Calculated properties

We ran HSE06 hybrid DFT on In3GaAl2As5P in Cm and found that its alloy formation enthalpy from the Cm parent compounds In3GaAl2As6 and In3GaAl2P6 is -0.207 meV/atom.